Crystal & Space group & System & Functional & Result \\
\hline
ScBi2SbTe6 & Pm & two-dimensional (2D) nanosheet, 1-layer & HSE06+D3 & calculated direct gap Eg,dir 1.645 eV \\
intermetallic CoAl2 & P4/mmm & point defect Zn_{Al}, 1/16 substitution & r2SCAN meta-GGA & substitution energy 0.4 eV \\